[HISS] an O vacancy with 2 La in place of Hf and Zr beside it near the interface of orthorhombic Hf0.5Zr0.5O2(100) on amorphous SiO2, 0.3 Å into the orthorhombic Hf0.5Zr0.5O2 from interface 1 (remark: one site in one model; the same calculation in HSE06 missed its lab check): transition level above valence band of orthorhombic Hf0.5Zr0.5O2 (0/-2) = 5.63 eV